Computed values

| crystal | system | functional | remark | result |
|---|---|---|---|---|
| supported Sn_4 cluster on bare WC(0001), W-terminated | lowest in energy among the flat-lying isomers | r2SCAN+rVV10 | - | min. d(Sn–Sn), intracluster 3.08 Å; distance to the nearest surface W atom 2.77 Å; total Bader charge of the cluster -0.23 e; net Hirshfeld spin moment of the cluster 0.0 Bohr magnetons; cluster–substrate binding energy excluding the relaxation of the detached cluster (positive = bound) 11.89 eV |
| a 4-atom Sn cluster on bare RuAl(110) | lowest flat-lying form | PBEsol | - | min. d(Sn–Sn), intracluster 3.22 Å; distance to the nearest surface Ru atom 2.60 Å; total Bader charge of the cluster 0.88 e; net Hirshfeld spin moment of the cluster 0.0 Bohr magnetons; cluster–substrate binding energy excluding the relaxation of the detached cluster (positive = bound) 12.54 eV |
| Sn_4/(2×1)-O/W(110) (θ_O = 0.5 ML, O at 3-fold hollow sites) | lowest in energy among the flat-lying isomers | r2SCAN+rVV10 | the flat form isn't level | min. d(Sn–Sn), intracluster 2.96 Å; distance to the nearest surface O atom 2.15 Å; total Bader charge of the cluster 1.03 e; net Hirshfeld spin moment of the cluster 0.0 Bohr magnetons; cluster–substrate binding energy excluding the relaxation of the detached cluster (positive = bound) 7.64 eV |
| a 4-atom Sn cluster on Si(111), with one CH3 on each top Si atom | lowest flat-lying form | r2SCAN+rVV10 | - | min. d(Sn–Sn), intracluster 2.82 Å; distance to the nearest surface H atom 3.20 Å; total Bader charge of the cluster 0.05 e; net Hirshfeld spin moment of the cluster 0.0 Bohr magnetons; cluster–substrate binding energy excluding the relaxation of the detached cluster (positive = bound) 0.53 eV |